[GAM] Br1 I1 Pd1 Te1 (P21/m) (remark: doubtful: it includes the strain energy of another functional's geometry): PdTeI2–PdTeBr2 mixing energy (P21/m endmembers as reference) = -2.938 meV atom⁻¹
[r2SCAN+D3(BJ)] Br1 I3 Pd2 Te2 (Pm) (remark: doubtful: the cell and its end members may not have kept one structure): PdTeI2–PdTeBr2 mixing energy (P21/m endmembers as reference) = 5.086 meV atom⁻¹